First-principles data

hybrid DFT (HSE06) run on MgYAl4 (Immm, no. 71) (remark: doubtful: it includes the strain energy of another functional's geometry) finished: enthalpy of formation = -0.3 eV per atom